Within revTPSS, AgCu₂Rh in P2/m, #10 is found to have a computed electronic band gap of 0.00 eV.
A (112̄0)-oriented slab of AlBN₂ (film thickness ~8 Å, {110}-oriented with respect to the parent cubic axes, As in place of the outermost Al) was studied in PBEsol0, where its ionization energy equals 7.16 eV.
A substitutional arsenic impurity at the selenium site (As_Se) in La₂O₂Se in P3̄m1, #164 (1 out of 6) was studied in PBE, where its net μ_spin per cell equals 1 μ_B and its max. atomic spin moment ms equals 0.294 μ_B.
Within PBE, a (101̄0)-oriented Al₂Ti₄CN surface in P3̄m1, #164 (5.2 Å slab) is found to have a DOS near EF (about ±0.2 eV) of 0.802 states/eV per atom.
Within PBE, a neutral germanium-site vacancy (V_Ge) in argutite (GeO₂) (24-atom host supercell, O-rich regime) is found to have a formation energy E_f of 6.22 eV.
Within PBEsol, a neutral Sr vacancy in SrPd2As2 in I4/mmm (25-atom cell, from the pure elements) (remark: doubtful: it includes the strain energy of another functional's geometry) is found to have a formation energy E_f of 3.87 eV.
a (101)-oriented Ta₂Si surface in I4/mcm, #140 (3.9 Å slab) was studied in PBE, where its surface energy equals 2.42 J/m².
Within PBEsol, Ti₆CP₅ in P2/m, #10 is found to have an a-axis length of 5.988 Å, a b lattice parameter of 3.382 Å, a c of 8.368 Å and an angle β between the conventional lattice vectors a and c of 90.53 degrees.
a (010)-oriented NbHfC₂ surface in Pmmn, #59 (9.1 Å slab) was studied in PBE, where its surface energy equals 1.46 J/m².
A neutral O interstitial in ZnAl2S4 in Fd-3m (28-atom cell, from the pure elements) was studied in r2SCAN+D3(BJ) (remark: doubtful: it includes the strain energy of another functional's geometry), where its formation energy E_f equals -0.52 eV.
A substitutional selenium impurity at the chlorine site (Se_Cl) in K₂ClBr in R3̄m, #166 (25% Se substitution) was studied in WC, where its net μ_spin per cell equals 1 μ_B and its max. atomic spin moment ms equals 0.346 μ_B.
Within HSE06@PBE, the (11-20) surface of ferroelectric LiNbO3 in R3c (10.3 Å film) is found to have an ionization energy of 8.14 eV.
Within SevenNet-l3i5 (machine-learned potential), Ga5P4As in Cm is found to have an incompressibility of 69 GPa.
Within PBE, a neutral Te vacancy (6-fold site) in a sheet of LaTe3 (32-atom cell) is found to have a workfunction of 5.06 eV.
Within PBE, VMoGe4 in P21/m is found to have an E_form of -0.14 eV/atom.
A sheet of TiSnSSe3 in Cm (2 layers) was studied in PBE+D3(BJ), where its computed electronic band gap equals 0.00 eV.
A neutral arsenic-site vacancy (V_As) in Al₅As₂Sb₃ in I4̄m2, #119 (relative to the pure elements, supercell of 30 atoms) was studied in MACE-MPA-0 (machine-learned potential), where its formation energy E_f equals 3.32 eV.
Within PET-OMat-S (machine-learned potential), FeCoPdNi in Pmmm is found to have an incompressibility of 180 GPa.
Within r²SCAN, a (112̄0)-oriented TaHfC₂ surface in R3̄m, #166 (6.4 Å slab) is found to have a workfunction of 3.69 eV.
NbZr₂CN₂ in Cm, #8 was studied in PBEsol, where its a-axis length equals 10.58 Å, its b lattice parameter equals 5.992 Å, its c equals 5.495 Å, its D_calc equals 6.975 g/cm3, its mean NN distance equals 2.167 Å and its angle β between the conventional lattice vectors a and c equals 120.5 degrees.
Within LDA, a (0001)-oriented SiGe surface in R3̄m, #166 (film thickness: 6.5 Å, termination: H) is found to have an ionization energy of 4.94 eV.
Ti₂SiGe in C2/m, #12 was studied in PBE, where its DOS near EF (about ±0.2 eV) equals 0.562 states/eV per atom and its average band velocity magnitude at EF equals 3.220 10⁵ m/s.
Within LDA, Si substituting for Al (next to 4 Ag and 8 Al) in AgAl3 in P4/mmm (under -1% of biaxial strain in the (001) plane, 4.17% Si) is found to have a DOS near EF (about ±0.4 eV) of 0.313 states/eV per atom.
Within r2SCAN+rVV10, a (101̄0)-oriented wurtzite GaN surface in P6₃mc, #186 (11.0 Å slab) is found to have a computed minimum direct band gap of 1.914 eV. In the lab, bulk GaN (P63mc) shows a band gap of 3.39 eV (bulk).